Calculated properties

Ir3Te8 (R-3) by r2SCAN → width of the clear window above the lowest plasmon 0.08 eV, width of the hyperbolic range of photon energy 0.14 eV, chroma C* 1, lightness L* 74.1, redness a* 1, yellowness b* -1
half-Heusler CuMgSn by r2SCAN → width of the clear window above the lowest plasmon 0.02 eV, width of the hyperbolic range of photon energy 0.00 eV, chroma C* 39, lightness L* 55, redness a* 23, yellowness b* -31
tetragonal yttrium bismuth selenide Y₅Bi₄Se (I4/m) by r²SCAN+rVV10 → width of the clear window above the lowest plasmon 0.00 eV, width of the hyperbolic range of photon energy 0.00 eV, chroma C* 2, lightness L* 69, redness a* -2, yellowness b* 1
tetragonal barium indium oxide Ba₂InO₄ (I4/mmm) by r²SCAN+rVV10 → width of the clear window above the lowest plasmon 0.00 eV, width of the hyperbolic range of photon energy 0.00 eV, chroma C* 17, lightness L* 41.5, redness a* 17, yellowness b* 2
cubic barium tantalum oxide BaTaO₃ (Pm3̄m) by r2SCAN → width of the clear window above the lowest plasmon 0.06 eV, width of the hyperbolic range of photon energy 0.00 eV, chroma C* 49, lightness L* 53, redness a* 4, yellowness b* 49
C11b Si₂W by r2SCAN → width of the clear window above the lowest plasmon 0.47 eV, width of the hyperbolic range of photon energy 0.00 eV, chroma C* 6, lightness L* 73.6, redness a* 0.00, yellowness b* -6
Sc5Ti3N8 (R-3m) by r2SCAN → width of the clear window above the lowest plasmon 0.00 eV, width of the hyperbolic range of photon energy 0.00 eV, chroma C* 18, lightness L* 49, redness a* -14, yellowness b* -10
tetragonal bismuth scandium oxide BiSc₂O₂ (I4/mmm) by r2SCAN → width of the clear window above the lowest plasmon 0.00 eV, width of the hyperbolic range of photon energy 1.45 eV, chroma C* 6, lightness L* 64, redness a* -6, yellowness b* 0.0